Crystal	Symmetry	System	Method	Result
ordered Zn0.5Cd0.5S0.25Se0.5Te0.25	Cm	-	Stillinger-Weber (force field)	GH 29.50 GPa; Young's modulus (Voigt–Reuss–Hill average) 76.71 GPa; maximum zone-centre phonon frequency ω_max of the modelled cell 418.0 cm⁻¹; Zn4SSe2Te–Cd4SSe2Te mixing energy (Cm endmembers as reference) 20.59 meV atom⁻¹; Poisson's ratio (Voigt–Reuss–Hill average) 0.300; isotropic aggregate VP 4.358 km s⁻¹
NbAl2Mn3	P4/mmm	on the lattice of HfAl2Mn3	rev-vdW-DF2+SOC	DOS near EF (about ±0.2 eV) 1.107 states/eV per atom; maximum magnitude of the site-projected orbital moment 0.031 Bohr magnetons
La2Se3	Pnma	-	HSE06	volume per atom 28.1 Å^3/atom
Mn2B	I4/mcm	-	r2SCAN	DOS near EF (about ±0.4 eV) 0.923 states/eV per atom